Simulation summary

At the r2SCAN meta-GGA level, an O atom (bonded to 2 Ga and 1 Zn at 1.84 to 1.95 Å) in InGaZnO4 in a low-density amorphous state at 5.24 g/cm³ (quenched structure 4, no defects) (remark: such values missed their lab check; a learned potential made the glass) shows a quadrupole coupling C_Q of ¹⁷O of 5.66 MHz and a field-gradient asymmetry η of 0.34.